Cr substituting for Mo in Ti2MoSi2 (P4/mbm) (1 in 6) was studied in r²SCAN+rVV10, where its DOS within ~0.4 eV of E$_{F}$ equals 0.467 states/eV per atom.
A neutral H interstitial in ZrTa2NbN4 (P-6m2) (32-atom cell, from the pure elements) was studied in MS-B86bl (remark: doubtful: it includes the strain energy of another functional's geometry), where its E$_{form}$ equals 0.9 eV.